Simulation summary

Formula  Symmetry  Method  γ<sub>surf</sub> [J/m2]
(11-24) Na<sub>2</sub>BaMg(PO<sub>4</sub>)<sub>2</sub> surface  #147  r2SCAN  0.84
(10-17) ThSc<sub>2</sub> surface  #166  r2SCAN  1.23